Calculated properties

Zr<sub>3</sub>Ir (Pm-3n, No. 223) by HSE06 hybrid DFT (remark: doubtful: it includes the strain energy of another functional's geometry) => heat of formation -0.5 eV per atom
ZrTiMoPd (F-43m) by r2SCAN meta-GGA => heat of formation -0.3 eV per atom
Ir<sub>4</sub>Sb<sub>3</sub>AsS<sub>4</sub> (R3, No. 146) by PET-OMat-S (machine-learned potential) => heat of formation -0.5 eV per atom
ZrGe<sub>2</sub>N<sub>4</sub> (Cc, No. 9) by r2SCAN+D3(BJ) => heat of formation -0.7 eV per atom
Ti2Ge (P4/nmm) by optB88-vdW (remark: doubtful: it includes the strain energy of another functional's geometry) => heat of formation -0.5 eV per atom
Pb<sub>2</sub>SSe (Pmn2<sub>1</sub>, No. 31) by DFT (PBEsol) => heat of formation -0.5 eV per atom
Ba<sub>2</sub>TaS<sub>2</sub>Se<sub>2</sub> (I4/mmm, No. 139) by r2SCAN meta-GGA => heat of formation -1.9 eV per atom
Pt<sub>2</sub>AuZn<sub>7</sub> (P3m1, No. 156) by HSE06 hybrid DFT (remark: doubtful: it includes the strain energy of another functional's geometry) => heat of formation -0.3 eV per atom
WMoS<sub>2</sub>Te<sub>2</sub> (P-3m1, No. 164) by r2SCAN meta-GGA (remark: doubtful: it includes the strain energy of another functional's geometry) => heat of formation -0.5 eV per atom
Au3Al2 (R-3m) by r2SCAN+D4 => heat of formation -0.3 eV per atom
Ca<sub>2</sub>SnSiO<sub>6</sub> (C2/m, No. 12) by r2SCAN+D3(BJ)-ATM => heat of formation -2.7 eV per atom
AsSeCl (C2/m, No. 12), 2D sheet, 1 layer by PET-OMat-S+D3(BJ) (machine-learned potential) => heat of formation -0.4 eV per atom
SnSi<sub>6</sub>C (Cm, No. 8) by TM (remark: doubtful: it includes the strain energy of another functional's geometry) => heat of formation 0.2 eV per atom
TlTaSe<sub>3</sub> (Pnma, No. 62) by r2SCAN meta-GGA => heat of formation -0.8 eV per atom
CaIrGaAl (R3m, No. 160) by DFT (PBEsol) => heat of formation -0.6 eV per atom
Ti<sub>6</sub>CrMnIr<sub>4</sub> (Amm2, No. 38) by r2SCAN meta-GGA => heat of formation -0.8 eV per atom
TaSn<sub>2</sub>Se<sub>6</sub> (C2/m, No. 12) by r2SCAN+D3(BJ) => heat of formation -0.6 eV per atom
As4S3O (P1) by r2SCAN+D3(BJ) => heat of formation -0.3 eV per atom
Ge2 Hf2 Mo1 Ta1 (Pmc2_1) by r2SCAN meta-GGA => heat of formation -0.7 eV per atom
HfZr<sub>2</sub>AlN (Cmcm, No. 63) by HSE06 hybrid DFT => heat of formation -1.1 eV per atom
WNi<sub>2</sub>Ru<sub>2</sub> (C2/m, No. 12) by RPA@r2SCAN => heat of formation 0.1 eV per atom
Mg<sub>2</sub>Ta<sub>4</sub>Se<sub>3</sub>S<sub>5</sub> (Pm, No. 6) by r2SCAN meta-GGA => heat of formation -1.2 eV per atom
C<sub>14</sub>N<sub>2</sub>H<sub>6</sub>SeS (P1, No. 1) by PET-OMat-S+D3(BJ) (machine-learned potential) => heat of formation 0.0 eV per atom
Al<sub>2</sub>Ga<sub>4</sub>P<sub>5</sub>As (P1, No. 1) by PET-OMAD-S (machine-learned potential) => heat of formation -0.4 eV per atom
AgCu (R-3m, No. 166) by r2SCAN meta-GGA => heat of formation 0.1 eV per atom
Sc3Ga5N8 (I-4m2) by DFT (PBEsol) => heat of formation -1.0 eV per atom
BaCa<sub>2</sub>Br<sub>6</sub> (P-31m, No. 162) by HSE06 hybrid DFT => heat of formation -2.3 eV per atom
YPd<sub>3</sub>Ga<sub>4</sub> (P4/mmm, No. 123) by PET-MAD-S 1.6 (machine-learned potential) => heat of formation -0.6 eV per atom
Sn<sub>5</sub>Ge<sub>3</sub>Te<sub>4</sub> (Cm, No. 8) by rVV10 => heat of formation 0.0 eV per atom
CuZrP<sub>2</sub> (P4/nmm, No. 129) by HSE06 hybrid DFT (remark: doubtful: it includes the strain energy of another functional's geometry) => heat of formation -0.9 eV per atom
TaS2H (R3m) by SCAN (remark: doubtful: it includes the strain energy of another functional's geometry) => heat of formation -1.0 eV per atom
TiNb4C4 (I4/m) by HSE06 hybrid DFT (remark: doubtful: it includes the strain energy of another functional's geometry) => heat of formation -0.8 eV per atom